Q: What does r2SCAN+D3(BJ)-ATM give for Mg2La2Sb2O (I4/mmm, no. 139)?
A: The formation energy from the elements is -1.6 eV per atom.